At the HSE06 level, the H-decorated O vacancy close to the interface of Al2O3 on Si(001) (0.2 Å into the amorphous Al2O3 from interface 1, the upper (001) face of Si against Al2O3) (remark: one site in one model; a metastable level; its depth differs with its charge; this method missed its lab check) shows an ε(0/-1) − E_VBM, Si of 0.67 eV. At the optB88-vdW//r2SCAN+rVV10 level, the reaction O-H* + Hf(MeCp)2Me(OMe) → O-Hf(MeCp)2(OMe)* + CH4 (Hf(MeCp)2Me(OMe) = methoxo(methyl)bis(methylcyclopentadienyl)hafnium) at a full inhibitor layer of bis(dimethylamino)dimethylsilane (bound by SiMe2(NMe2)2 + H* → SiC4H12N* + C2H7N; 1.7 per nm²) on amorphous HfO2 film surface with an areal OH density of 6.7/nm² (in-plane cell area 1.19 nm²) (remark: not checked against measurements; a surface atom is drawn up, over an unknown barrier; one patch of a glass that a learned potential made; the separated products may be too high) shows a reaction energy between isolated reactants and isolated products of -1.05 eV. At the ωB97M-V//ωB97X-D3(BJ) level, the gas-phase dissociative electron attachment e⁻ + HMe-amd → CH3NC(CH3)NH⁻ + CH3 (parent molecule: N,N'-dimethylacetamidine) (remark: not checked against measurements) shows a thermodynamic energy threshold E_thr at 0 K of 1.47 eV. At the r2SCAN on r2SCAN+rVV10 geometries level, a Hf atom (in C9H24HfN3; bonded to 3 N, and to 2 N of the surface) of the adsorbed product of the step N-H* + Hf(NEtMe)4 → N-Hf(NEtMe)3* + HNEtMe on Si(100)-(2×1) slab with one NH2 at the same end of every dimer in a row and one H at the opposite end (surface coverage 0.85 nm⁻²) (remark: the product may have lower forms; less sure, as electrons probably drifted into a level that the hole pulls down) shows a Bader atomic charge q(Hf) in the core-hole final state, hole charge counted of 2.38 e and an increase in the adsorbate's Bader electron population with the core hole (an overestimate of the charge transfer) of 0.32. At the r2SCAN + defect scattering theory level, antisite rhodium on the aluminum sublattice in cubic RhAl (Pm-3m, no. 221) (remark: not checked against measurements; may not be converged with the cell's size) shows a residual resistivity per atomic percent in the dilute limit of 19.8 μΩ cm per at.%. According to HSE06, interstitial O in amorphous In-Ga-Zn oxide (In:Ga:Zn = 2:1:2) (at a site where it rests at charge 0 as a peroxide ion, with O bonded to Ga at 1.98 Å, In at 2.24 Å, and O bonded to Zn at 1.95 Å, Zn at 1.99 Å) (remark: a learned potential made the glass; not checked against measurements, and a related check on crystals missed; one site in one model) has a (0/-2) thermodynamic transition level above the valence band edge of 1.39 eV. At the r2SCAN+rVV10 level, a neutral Si atom on Ge's site in clean Ge(001)-2x1 with its in-plane lattice constant changed by −3.0% (in-plane supercell area 1.20 nm²) (remark: this method missed its lab check) shows a segregation energy from layer 9 to the surface layer, negative if favorable of 0.23 eV, a segregation energy from the ninth to the second atomic layer, negative if favourable of 0.03 eV, a ΔE_seg (L9 → L3, trough site between dimer rows), <0 favourable of 0.02 eV, an E(layer 3, under a dimer row) − E(layer 9) of -0.01 eV, an energy change on moving the atom from the ninth to the fourth layer, between dimer rows of 0.04 eV and a ΔE(9→4) under a dimer row, negative when favorable of -0.02 eV. At the optB88-vdW//rev-vdW-DF2 level, the CH2CH2CH2CHCH ring adsorbed on the silicon-terminated (210) face of TiSi (axes ordered b < c < a) (remark: the same calculation in rev-vdW-DF2 missed its lab check) shows an energy of adsorption (negative = exothermic) of -0.91 eV and a formation energy ΔE_f with respect to gaseous CH4 and H2 of 3.90 eV. According to r2SCAN, an O atom (bonded to 2 Ga and 1 Zn at 1.81 to 1.95 Å) in amorphous In-Ga-Zn oxide (In:Ga:Zn = 4:1:1) (defect-free, quenched sample 2) (remark: such values missed their lab check; a learned potential made the glass) has a nuclear quadrupole coupling constant C_Q of ¹⁷O of 5.36 MHz and a quadrupolar asymmetry parameter η_Q of 0.12. According to ωB97M-V//ωB97X-D3(BJ), the gas-phase protolysis TiI4 + N2H4 → Ti(NH2NH)I3 + HI (remark: this method missed its lab check on transition metals' reaction enthalpies) has a Δ_rH(298 K) of -22.4 kJ/mol, a Gibbs free energy of reaction at 100 °C and 1 bar of -24.0 kJ/mol, a Gibbs free energy of reaction at 200 °C and 1 bar of -25.2 kJ/mol, a Gibbs free energy of reaction at 300 °C and 1 bar of -26.7 kJ/mol and a Gibbs free energy of reaction at 400 °C and 1 bar of -28.4 kJ/mol. According to optB88-vdW//rev-vdW-DF2, the surface reaction CH4(ads) → CH3(ads) + H(ads) on C49-TiSi2(021) with Si termination (lattice parameters a < c < b) (remark: not checked against measurements) has a ΔE_rxn (species adsorbed separately) of -0.46 eV. At the harmonic transition-state theory on rev-vdW-DF2 level, SiFI3* → SiFI2* + I* on Ni/Si-terminated NiSi(111) (remark: this method missed its lab check on barriers) shows a log10 k_fwd (s⁻¹) at 200 °C of 11.8, a log10 k_fwd (s⁻¹) at 300 °C of 12.0, a log10 k_fwd (s⁻¹) at 400 °C of 12.1, a log10 of the reverse rate constant in s⁻¹ at 300 °C, per site at unit coverages of -4.0 and a log10 of the fraction of gas-phase collisions with the surface that lead to reaction at 300 °C of -0.1.